First-principles data

compound, symmetry, theory, μ_0M_s [T]
sodium niobium oxide (NaNb₁₀O₁₈), P2₁/c, r²SCAN, 0.033